Na4Mg2SeS3 (Fmm2), +4.5% uniaxial strain along [010] / DFT (PBEsol) / distance from Mg to its farthest first-shell neighbor 2.692 angstrom / average Poisson strain -1.323 %